{"compound": "hexagonal C2Hf4SSi", "space_group": "P-6m2", "method": "PET-OMat-S (machine-learned potential)", "B0 [GPa]": 164}
{"compound": "CoPdAs", "space_group": "F-43m", "method": "SOGGA", "B0 [GPa]": 185}
{"compound": "orthorhombic AgInNiPd", "space_group": "Pmmm", "method": "GGA-PBEsol", "B0 [GPa]": 152}
{"compound": "orthorhombic Ca4NPTe", "space_group": "Cmcm", "method": "GGA-PBEsol", "B0 [GPa]": 56}
{"compound": "tetragonal AuCuIn2Te4", "space_group": "I-42m", "method": "PET-OMat-S (machine-learned potential)", "B0 [GPa]": 42}
{"compound": "SrTaNO2", "space_group": "I4cm", "method": "PET-OMAD-S (machine-learned potential)", "B0 [GPa]": 147}
{"compound": "trigonal Ag2CaP2Sr", "space_group": "P-3m1", "method": "PET-MAD-S 1.6 (machine-learned potential)", "B0 [GPa]": 61}
{"compound": "tetragonal AlKS2", "space_group": "I-42d", "method": "rev-vdW-DF2", "B0 [GPa]": 35}